compound & symmetry & system & theory & remark & frequency below which phonons carry 50% of the heat [THz] & Λ$_{ph}$ at 50% cumulative κ$_{ph}$ [nm] \\
\hline
4H-SiC & P63mc & V on Si's site, 4H polytype, quasi-cubic (k) Si site, charge -1, 2 unpaired electrons, no free-carrier scattering, 1e20 defects/cm³, 300 K, relaxation-time approximation & PBEsol (partly with r2SCAN force constants) + T-matrix and Boltzmann transport & the same calculation in r2SCAN missed its lab check on dopants that give free carriers; the defect's scattering is probably a little low; leaves out scattering by the defect's spin or reorientation; from a small supercell, whose images affect the defect strongly; sensitive to a small gap between the defect's levels & 2.6 & 1200 \\